First-principles data

- ordered Cd0.25Zn0.75S0.75Te0.25 (0 1 0) surface (Cm), 7.9 Å slab: HSE06 hybrid DFT computed band gap 2.91 eV
- beta′-MoO3, Hf-for-Mo substitution (site 2 of 2), 1 out of 8: HSE06 hybrid DFT (remark: doubtful: the cell isn't fully relaxed) computed largest spacing between adjacent energy levels near the Fermi level 2.110 eV, computed energy separation between the highest filled and lowest empty states 2.110 eV, net spin magnetic moment per cell 2 μ_B, largest local spin magnetic moment μ_spin 0.829 μ_B [lab value: undoped MoO3 (α, orthorhombic): band gap = 3.0 eV (bulk, approximate value)]
- AgIn (P21/m), (100) surface, 9.7 Å film: DFT-LDA vacuum work function 4.21 eV
- Ca6AuZn5 (C2/m), Al-for-Zn substitution (next to 8 Ca), 1 out of 15: HSE06 hybrid DFT (remark: doubtful: it includes the strain energy of another functional's geometry) ΔE_sub -0.08 eV
- Hf12ZrAl3 (P4/mmm): SCAN+rVV10 density of states within about 0.4 eV of the Fermi energy 0.957 states/eV per atom
- ordered In1.5Ga10.5Te5BrS6 (P3), two solute atoms near each other: HSE06+D3(BJ) computed energy separation between the highest filled and lowest empty states 0.140 eV
- ordered Mg2Sn0.5Si0.5O4 (P3m1), neutral O vacancy defect (site 4 of 4), 42-atom supercell: AK13 computed largest spacing between adjacent energy levels near the Fermi level 3.220 eV, computed energy separation between the highest filled and lowest empty states 3.220 eV
- W2P3 (C2/m): r2SCAN meta-GGA cell length a 12.72 angstrom, b-axis length 3.219 angstrom, lattice parameter c 9.254 angstrom, volumetric mass density 9.833 g/cm³, mean nearest-neighbour (NN) spacing 2.385 angstrom, conventional unit cell angle β 124.8 deg